{"formula": "α-cristobalite SiO2(101) with 4.9 single silanols per nm²", "case": "C atom (in C4H10AlO3; bonded to 3 H and C) of the adsorbed product of the step O-AlEt2* + O3 → O-AlEt(CH2CH2-OOOH)* (earlier: AlEt3 monomer binds at O-H and loses Et as C2H6), coverage 0.61 per nm²", "xc": "r2SCAN+rVV10", "remark": "the product may have lower forms", "length of the C–H bond [Å]": 1.09, "r(C-C) [Å]": 1.54, "height relative to the topmost heavy atom of the surface before adsorption [Å]": 2.8}
{"formula": "TaBr₅ adsorbate on the Al termination of Al₃Ta(110) with an existing CH₃CH(CH₂)CH₃ adlayer (3.6 CH₃CH(CH₂)CH₃ nm⁻²)", "case": "A = 1.4 nm²", "xc": "rev-vdW-DF2", "remark": "this method missed its lab check on clean surfaces", "adsorbate binding energy (negative = attractive) [eV]": -0.45}
{"formula": "sapphire (aluminum(III) oxide)", "case": "Hf-Zn pair (Hf_Al–Zn_Al), charge -1, spin 1/2, about C1 symmetry, nucleus: Al with 6 O at 1.85 to 2.00 Å, 3.52 Å from the atom with the most spin", "xc": "HSE06", "²⁷Al quadrupolar coupling constant [MHz]": -5.27, "nuclear quadrupole coupling asymmetry η": 0.40, "atomic spin population (Voronoi partitioning) [electrons]": 0.005, "s-projected spin magnetization within the atom's PAW sphere [electrons]": 0.003, "PAW-sphere p spin population of the atom [electrons]": 0.002, "d-orbital spin population in the atom's PAW sphere [electrons]": 0.001}
{"formula": "intermediate of the gas-phase reaction Zr(N(CH3)2)4 + Si(NH2)4 → Zr(N(CH3)2)3(NH2) + Si(NH2)3(N(CH3)2)", "case": "singlet, with both the old and the new bonds; second reactant: a molecular model of an amino group; surface modeled: silicon nitride", "xc": "ωB97X-D3(BJ)", "scissile Zr–N bond distance [Å]": 2.34, "Zr-N MBO (bond broken on reaction)": 0.40, "scissile Si–N bond distance [Å]": 1.80, "Si-N MBO (bond broken on reaction)": 0.98, "Zr-N bond distance (bond that forms during the reaction) [Å]": 2.43, "Zr-N Mayer bond order (bond formed by the reaction)": 0.37}
{"formula": "reaction HfCp(NH)* → Hf(Cp)* + NH* on Hf/N-terminated HfN(100)", "xc": "rev-vdW-DF2", "remark": "this method missed its lab check", "transition-state energy relative to the adsorbed reactant [eV]": 2.40}
{"formula": "gaseous TeMe(OtBu)", "case": "name: (tert-butoxo)(methyl)tellurium", "xc": "CCSD(T)//ωB97X-D3(BJ)", "remark": "not checked against measurements", "ionisation energy (vertical) [eV]": 7.80, "IP_ad [eV]": 7.50, "adiabatic electron affinity E_ea [eV]": 0.52, "vertical photodetachment energy of the anion [eV]": 1.51}
{"formula": "a-Y₂Si₂O₇", "case": "reaction Si-O + HF → Si-F + H-O of one molecule with one Si-O bond, for one representative 1.64 Å Si–O bond, attacked Si coordinated by 4 O, leaving O by 2 Si, Si–O–Si angle 134°", "xc": "rev-vdW-DF2 on r2SCAN+rVV10 geometries", "remark": "barely checked against measurements; a learned potential made the glass; other bonds change too; probably about 0.2 eV too low, to judge by coupled cluster on molecules; the search is unsure in glasses with a metal; leaves out any barrier to the bond's final parting", "TS energy (relative to the isolated molecule and bare glass) [eV]": 1.08}
{"formula": "a-Ta₂O₅", "case": "reaction Ta-O + CH3OH → Ta-OCH3 + H-O of one molecule with one Ta-O bond, attack on the Ta of an TaO6 unit at one 1.9 Å bond chosen for a low saddle point, leaving O shared by 2 Ta with a bridging angle of 130°", "xc": "PBE0-D3(BJ) on r2SCAN+rVV10 geometries", "remark": "not checked against measurements; a learned potential made the glass; other bonds change too; the search is unsure in glasses with a metal", "energy of the molecular precursor state relative to the gas-phase molecule plus the empty glass [eV]": -0.21}
{"formula": "breaking of the Si-Si bond in Si(OH)₃-SiH₂PH₂ by HF₂⁻ in water (P-doped silicon modelled as a cluster)", "case": "3 additional explicit water molecules, 1 M etchant, associative mechanism", "xc": "ωB97M-V/SMD//B3LYP-D4", "remark": "this method missed its lab check", "electronic energy of the post-reaction complex with respect to the separated reactants [kJ/mol]": -174.9}
{"formula": "exit-channel complex of the gas-phase WBr₅ + Al(C₂H₅)₃ → W(C₂H₅)Br₄ + Al(C₂H₅)₂Br ligand exchange", "case": "spin doublet", "xc": "PBE0-D3(BJ)//ωB97X-D3(BJ)", "remark": "not checked against measurements; strong spin-orbit coupling is left out", "enthalpy relative to the separated reactants at 298 K [kJ/mol]": -167.0}
{"formula": "Ca-substituted rocksalt BaO (2 Ca_Ba per 16-f.u. cell)", "case": "one quasi-random structure, cell and atomic positions fully optimized", "xc": "PBEsol", "remark": "not checked against measurements", "total energy minus that of 0.875 rock-salt BaO + 0.125 rock-salt CaO [meV per formula unit]": 78.4}
{"formula": "amorphous ternary oxide containing gallium and zinc in a mole ratio of 2 to 1", "case": "O atom (bonded to 2 Ga and 1 Zn; 2.68 Å from the defect) at an O vacancy holding one H (charge -1; as H on metal; the missing O was bonded to 2 Ga and 1 Zn; nearest metals Ga at 1.6 Å, Zn at 1.8 Å, Ga at 3.1 Å, Zn at 3.4 Å and Ga at 3.5 Å)", "xc": "r²SCAN", "remark": "not checked against measurements; a learned potential made the glass; metals trap two of the electrons; without the cell's charged background, about 0.2 eV higher per unit of positive charge; with the core hole its sign may differ", "initial-state O 1s core-level binding energy shift relative to the O average in the defect-free film [eV]": -0.38, "initial-state ΔBE(O 1s) vs. the same atom without the defect [eV]": -0.24}